DFT results

Calculations on Mg at the Σ5 (310)[001] symmetric tilt grain boundary in fcc Al (substituting for Al, 3.96 solute atoms per nm²) with r²SCAN yield a smallest distance between an magnesium atom and any aluminum atom of 2.91 Å and a GB expansion along the plane normal, referenced to the clean GB of 0.05 Å.